- Ge3TcS8F48 (space group C2/m): r²SCAN+rVV10 theoretical E_gap 2.68 eV
- LiBSe2 (space group #122): HSE06 theoretical E_gap 2.83 eV
- Sr4LaO(BO3)3 (space group #8): HSE06 theoretical E_gap 5.78 eV
- Bi17In6GaO36 (space group #1), spin polarization neglected: r²SCANh theoretical E_gap 3.11 eV